Within r2SCAN+rVV10, a Si atom (bonded to 4 H, and to O of the surface) of intact adsorbed SiH4 on bare monoclinic HfO2(-111) (coverage 0.76 per nm²) (remark: at best metastable, as a reacted form is lower) is found to have a min. Si-H bond distance of 1.48 Å, a longest Si–H bond length of 1.65 Å, an adsorbate–surface Si–O bond length of 1.73 Å and a vertical distance above the highest heavy atom of the adsorbate-free surface of 1.1 Å.